Calculated properties

Formula & Space group & Case & Functional & Remark & E$_m$ at -2% biaxial (001) in-plane strain, most favourable orientation [eV] & Migration energy at -1% strain under uniaxial stress along [110], most favorable orientation [eV] \\
\hline
C & Fd-3m & Cl migration by the interstitial mechanism, path: the lowest for long-range travel, charge -1 & DFT (r2SCAN) & a change of spin could lower the barrier; it may have changed its form; this method missed its lab check & 2.867 & 2.632 \\